BaNi2F6 in Fm-3m
functional: DFT-PBE
V/N: 15 Å³ per atom